First-principles data

Ca2GeO5Zn (Pnma) by r2SCAN → magnetic moment 0.00 μ_B/atom